First-principles data

a shorted capacitor of polar (Pca21) Hf0.5Zr0.5O2 (001) between Ti-ended TiN(111) electrodes (8 cation planes thick, ordered alloy, rock-salt TiN strained to fit the film, abrupt single-domain model, polarization counted from cubic fluorite, with 1/2 N added for each outermost cation at its top interface, polarized toward the top interface) was studied in LDA on r2SCAN+rVV10 geometries (remark: not checked against measurements; a band edge is near the Fermi level in r2SCAN+rVV10, so carriers may spill into the film), where its out-of-plane electric field E_film (negative if opposed to the polarization P) equals -2.5 MV/cm. Within RPBE on r2SCAN+rVV10 geometries, a short-circuited Hf(0001)/ZrO2(001)/Hf(0001) capacitor with a polar Pca2_1 film (8 cation layers thick, hcp Hf strained to match the film, abrupt interfaces, single domain, polarization relative to cubic fluorite) (remark: not checked against measurements) is found to have an out-of-plane electric field E_film (negative if opposed to the polarization P) of -0.9 MV/cm. Within PBEsol on r2SCAN+rVV10 geometries, a shorted metal/Al0.67Sc0.33N/metal structure ((0001)-oriented wurtzite film, Ru(0001) electrodes) (8 cation planes thick, ordered alloy with zigzag chains of the rarer cation, hcp Ru strained to fit the film, abrupt single-domain model, with 1 N added for each outermost cation at its top interface, polarized away from the top interface) (remark: not checked against measurements) is found to have an out-of-plane electric field E_film (negative if opposed to the polarization P) of -4.5 MV/cm. Within PBEsol on r2SCAN+rVV10 geometries, a wurtzite-phase Al0.67Sc0.33N(0001) layer between two platinum (111) contacts held at the same potential (8 cation planes thick, ordered alloy with zigzag chains of the rarer cation, fcc Pt strained to fit the film, single domain, with 1/3 O added for each outermost cation at its top interface, polarized away from the top interface) (remark: not checked against measurements; an interface reacted) is found to have an out-of-plane electric field E_film (negative if opposed to the polarization P) of 3.7 MV/cm. Within PBEsol in Quantum ESPRESSO on r2SCAN+rVV10 geometries, a shorted capacitor of tetragonal (P4mm) BaTiO3 (001) between Ni-ended NiAl(001) electrodes (17 cation planes thick, ending in BaO, CsCl-type NiAl strained to fit the film, abrupt single-domain model) (remark: not checked against measurements) is found to have an out-of-plane electric field E_film (negative if opposed to the polarization P) of -0.5 MV/cm. Within TASK on r2SCAN+rVV10 geometries, a (001)-oriented ferroelectric KNbO3 film (P4mm) sandwiched between short-circuited iridium-terminated IrAl(001) electrodes (16 cation planes thick, ending in NbO2 below and KO above, CsCl-type IrAl strained to fit the film, abrupt single-domain model, polarized toward the top interface, reached by spontaneous reversal from the opposite polarity) (remark: not checked against measurements; the electrode is strained by up to 6.1%; sensitive to the k-mesh; carriers spilled into the film in r2SCAN+rVV10, so barriers and fields reflect a pinned band edge, not the interface) is found to have an out-of-plane electric field E_film (negative if opposed to the polarization P) of -1.9 MV/cm. a short-circuited W(110)/Hf0.5Zr0.5O2(001)/W(110) capacitor with a polar Pca2_1 film (8 cation planes thick, ordered alloy, bcc W strained to fit the film, single domain, polarization counted from cubic fluorite, with Sn in place of all the outermost cations at its top interface, polarized toward the top interface) was studied in PBEsol on r2SCAN+rVV10 geometries (remark: not checked against measurements; an interface reacted), where its out-of-plane electric field E_film (negative if opposed to the polarization P) equals 3.6 MV/cm. a short-circuited W(110)/ZrO2(001)/W(110) capacitor with a polar Pca2_1 film (8 cation planes thick, bcc W strained to fit the film, abrupt single-domain model, polarization counted from cubic fluorite, with 1/2 N added for each outermost cation at its top interface, polarized away from the top interface) was studied in LDA on r2SCAN+rVV10 geometries (remark: not checked against measurements), where its out-of-plane electric field E_film (negative if opposed to the polarization P) equals 2.0 MV/cm. a shorted capacitor of tetragonal (P4mm) BaTiO3 (001) between Pt(001) electrodes (17 cation planes thick, ending in BaO, fcc Pt strained to fit the film, abrupt single-domain model, with Sr in place of all the outermost cations at its top interface, polarized toward the top interface) was studied in TASK on r2SCAN+rVV10 geometries (remark: not checked against measurements), where its out-of-plane electric field E_film (negative if opposed to the polarization P) equals -0.3 MV/cm. a short-circuited Mo(110)/Hf0.5Zr0.5O2(001)/Mo(110) capacitor with a polar Pca2_1 film (8 cation planes thick, ordered alloy, bcc Mo strained to fit the film, single domain, polarization counted from cubic fluorite, with In in place of all the outermost cations and 1/2 O removed for each outermost cation at its top interface, polarized away from the top interface) was studied in PBEsol on r2SCAN+rVV10 geometries (remark: not checked against measurements; an interface reacted), where its out-of-plane electric field E_film (negative if opposed to the polarization P) equals -10.0 MV/cm. a shorted capacitor of polar (Pca21) Hf0.5Zr0.5O2 (001) between Cu(110) electrodes (8 cation planes thick, ordered alloy, fcc Cu strained to fit the film, abrupt single-domain model, polarization counted from cubic fluorite) was studied in PBEsol on r2SCAN+rVV10 geometries (remark: not checked against measurements), where its out-of-plane electric field E_film (negative if opposed to the polarization P) equals 2.5 MV/cm. Within TASK on r2SCAN+rVV10 geometries, a shorted capacitor of wurtzite Al0.67Sc0.33N (0001) on Mo(110) and under Ti-ended TiN(111) (8 cation planes thick, ordered alloy with zigzag chains of the rarer cation, bcc Mo and rock-salt TiN strained to fit the film, abrupt single-domain model, polarized away from the top interface) (remark: not checked against measurements; the top electrode is strained by up to 5.6%) is found to have an out-of-plane electric field E_film (negative if opposed to the polarization P) of 5.0 MV/cm. a RuAl(110)/FE-HfO2(001) (Pca2_1)/RuAl(110) junction at zero bias (short circuit) (single-domain slab with 8 cation planes, RuAl in the CsCl structure strained to fit it, atomically abrupt interfaces, polarization measured from the cubic fluorite structure) was studied in r2SCAN+rVV10 (remark: not checked against measurements), where its out-of-plane electric field E_film (negative if opposed to the polarization P) equals 3.8 MV/cm. a wurtzite-phase Al0.67Sc0.33N(0001) layer between two molybdenum (110) contacts held at the same potential (8 cation planes thick, ordered alloy with zigzag chains of the rarer cation, bcc Mo strained to fit the film, single domain, with Ga in place of all the outermost cations at its top interface, polarized toward the top interface) was studied in r2SCAN+rVV10 (remark: not checked against measurements), where its out-of-plane electric field E_film (negative if opposed to the polarization P) equals 6.3 MV/cm. a shorted capacitor of polar (Pca21) HfO2 (111) between Ru(0001) electrodes (8 cation planes thick, hcp Ru strained to fit the film, abrupt single-domain model, polarization counted from cubic fluorite) was studied in TASK on r2SCAN+rVV10 geometries (remark: not checked against measurements), where its out-of-plane electric field E_film (negative if opposed to the polarization P) equals 1.3 MV/cm. a ferroelectric o-phase (Pca21) Hf0.5Zr0.5O2 (001) layer between two grounded Ta-terminated TaN (111) contacts (ordered-alloy film of 8 cation layers, rocksalt TaN strained to the film lattice, monodomain with sharp interfaces, P relative to cubic fluorite, 1/2 N added per outermost cation at the top interface, P directed away from the top electrode) was studied in RPBE on r2SCAN+rVV10 geometries (remark: not checked against measurements; an electrode reconstructed), where its out-of-plane electric field E_film (negative if opposed to the polarization P) equals 4.2 MV/cm. a shorted capacitor of polar (Pca21) ZrO2 (001) on Ti-ended TiN(111) and under Mo(110) (8 cation planes thick, rock-salt TiN and bcc Mo strained to fit the film, abrupt single-domain model, polarization counted from cubic fluorite, polarized toward the top interface) was studied in TASK on r2SCAN+rVV10 geometries (remark: not checked against measurements), where its out-of-plane electric field E_film (negative if opposed to the polarization P) equals 4.1 MV/cm. Within r2SCAN+rVV10, a (001)-oriented ferroelectric PbZr0.5Ti0.5O3 film (P4mm) sandwiched between short-circuited iridium-terminated IrAl(001) electrodes (17 cation planes thick, ending in (Zr,Ti)O2, ordered alloy, CsCl-type IrAl strained to fit the film, abrupt single-domain model) (remark: not checked against measurements; the electrode is strained by up to 5.7%; sensitive to the k-mesh; carriers spilled into the film in r2SCAN+rVV10, so barriers and fields reflect a pinned band edge, not the interface) is found to have an out-of-plane electric field E_film (negative if opposed to the polarization P) of -4.1 MV/cm. (0001)-oriented wurtzite ZnO between short-circuited (110)-oriented MoSi2 electrodes (film thickness 8 cation planes, MoSi2 (tetragonal) strained to the film lattice, sharp interfaces, monodomain) was studied in LDA on r2SCAN+rVV10 geometries (remark: not checked against measurements; the electrode is strained by up to 5.6%; carriers spilled into the film in r2SCAN+rVV10, so barriers and fields reflect a pinned band edge, not the interface), where its out-of-plane electric field E_film (negative if opposed to the polarization P) equals 3.7 MV/cm. Within LDA on r2SCAN+rVV10 geometries, a shorted metal/ferroelectric/metal capacitor with a tetragonal BaTiO3 (001) film (space group P4mm) between a SrO-ended SrRuO3(001) bottom contact and a Pt(001) top contact (17 cation planes terminated by TiO2, cubic perovskite SrRuO3 and fcc Pt electrodes strained to the film, abrupt, single domain, P pointing away from the top electrode after spontaneous back-switching from the opposite direction) (remark: not checked against measurements; sensitive to spin; a band edge is near the Fermi level in r2SCAN+rVV10, so carriers may spill into the film) is found to have an out-of-plane electric field E_film (negative if opposed to the polarization P) of -0.8 MV/cm. Within TASK on r2SCAN+rVV10 geometries, a short-circuited Mo(110)/ZrO2(001)/Mo(110) capacitor with a polar Pca2_1 film (8 cation planes thick, bcc Mo strained to fit the film, abrupt single-domain model, polarization counted from cubic fluorite, with 1/2 N added for each outermost cation at its top interface, polarized away from the top interface) (remark: not checked against measurements) is found to have an out-of-plane electric field E_film (negative if opposed to the polarization P) of -0.5 MV/cm. Within TASK on r2SCAN+rVV10 geometries, a shorted capacitor of wurtzite Al0.67Sc0.33N (0001) between Ti-ended TiN(111) electrodes (8 cation planes thick, ordered alloy with zigzag chains of the rarer cation, rock-salt TiN strained to fit the film, abrupt single-domain model, with W in place of the metal of the electrode's first plane at its top interface, polarized toward the top interface) (remark: not checked against measurements; the electrode is strained by up to 5.6%; an electrode reconstructed) is found to have an out-of-plane electric field E_film (negative if opposed to the polarization P) of 5.1 MV/cm. Within TASK on r2SCAN+rVV10 geometries, a ferroelectric o-phase (Pca21) ZrO2 (001) layer between two grounded Ti-terminated TiN (111) contacts (8 cation planes thick, rock-salt TiN strained to fit the film, abrupt single-domain model, polarization counted from cubic fluorite, with 1/2 O added for each outermost cation at its top interface, polarized away from the top interface) (remark: not checked against measurements; a band edge is near the Fermi level in r2SCAN+rVV10, so carriers may spill into the film) is found to have an out-of-plane electric field E_film (negative if opposed to the polarization P) of -3.3 MV/cm. Within LDA on r2SCAN+rVV10 geometries, WZ ZnO(0001) between N-terminated MoN(0001) plates with no voltage across them (ferroelectric: 8 cation layers, single domain, electrodes: NiAs-type MoN strained to the ferroelectric, interfaces: abrupt) (remark: not checked against measurements; an electrode reconstructed; carriers spilled into the film in r2SCAN+rVV10, so barriers and fields reflect a pinned band edge, not the interface) is found to have an out-of-plane electric field E_film (negative if opposed to the polarization P) of -2.8 MV/cm. Within r2SCAN+rVV10, a shorted capacitor of wurtzite AlN (0001) between Ru(0001) electrodes (8 cation planes thick, hcp Ru strained to fit the film, abrupt single-domain model, with 1/3 H added for each outermost cation at its top interface, polarized toward the top interface) (remark: not checked against measurements) is found to have an out-of-plane electric field E_film (negative if opposed to the polarization P) of 0.6 MV/cm. a ferroelectric o-phase (Pca21) ZrO2 (001) layer between two grounded Mo-terminated MoN (0001) contacts (single-domain slab with 8 cation planes, MoN in the NiAs structure strained to fit it, atomically abrupt interfaces, polarization measured from the cubic fluorite structure) was studied in self-consistent HSE06 on r2SCAN+rVV10 geometries (remark: not checked against measurements; the electrode is strained by up to 7.6%; a hybrid is unreliable in the metal), where its out-of-plane electric field E_film (negative if opposed to the polarization P) equals 5.4 MV/cm. Within TASK on r2SCAN+rVV10 geometries, a shorted metal/Al0.86Sc0.14N/metal structure ((0001)-oriented wurtzite film, Ti(0001) electrodes) (single-domain film of 8 cation layers, zigzag-chain ordering of the minority cation, hcp Ti coherently strained to the film) (remark: not checked against measurements; an interface reacted) is found to have an out-of-plane electric field E_film (negative if opposed to the polarization P) of 7.0 MV/cm. a (001)-oriented ferroelectric KNbO3 film (P4mm) sandwiched between short-circuited rhodium-terminated RhAl(001) electrodes (16 cation planes thick, ending in NbO2 below and KO above, CsCl-type RhAl strained to fit the film, abrupt single-domain model, polarized toward the top interface, reached by spontaneous reversal from the opposite polarity) was studied in LDA on r2SCAN+rVV10 geometries (remark: not checked against measurements; the electrode is strained by up to 5.6%; sensitive to the k-mesh; carriers spilled into the film in r2SCAN+rVV10, so barriers and fields reflect a pinned band edge, not the interface), where its out-of-plane electric field E_film (negative if opposed to the polarization P) equals -0.5 MV/cm. Within LDA on r2SCAN+rVV10 geometries, a shorted capacitor of polar (Pca21) HfO2 (001) between Ir(111) electrodes (8 cation planes thick, fcc Ir strained to fit the film, abrupt single-domain model, polarization counted from cubic fluorite) (remark: not checked against measurements; the electrode is strained by up to 6.4%) is found to have an out-of-plane electric field E_film (negative if opposed to the polarization P) of 1.6 MV/cm. a shorted capacitor of polar (Pca21) HfO2 (001) between Mo(110) electrodes (8 cation planes thick, bcc Mo strained to fit the film, abrupt single-domain model, polarization counted from cubic fluorite, with 1 O added for each outermost cation at its top interface, polarized away from the top interface) was studied in PBEsol on r2SCAN+rVV10 geometries (remark: not checked against measurements), where its out-of-plane electric field E_film (negative if opposed to the polarization P) equals 0.3 MV/cm. Within PBEsol on r2SCAN+rVV10 geometries, WZ Ga0.67Sc0.33N(0001) between W-terminated WN(0001) plates with no voltage across them (t = 8 cation planes, ordered alloy with the scarcer cation in zigzag chains, WN (NiAs structure) with in-plane lattice set to the film's, uniformly polarized) (remark: not checked against measurements; an interface reacted) is found to have an out-of-plane electric field E_film (negative if opposed to the polarization P) of -0.1 MV/cm. Within LDA on r2SCAN+rVV10 geometries, a short-circuited Ru(0001)/ZrO2(111)/Ru(0001) capacitor with a polar Pca2_1 film (6 cation planes thick, hcp Ru strained to fit the film, abrupt single-domain model, polarization counted from cubic fluorite, with 1/2 O removed and 1/2 F added for each outermost cation at its top interface, polarized away from the top interface) (remark: not checked against measurements) is found to have an out-of-plane electric field E_film (negative if opposed to the polarization P) of 2.8 MV/cm.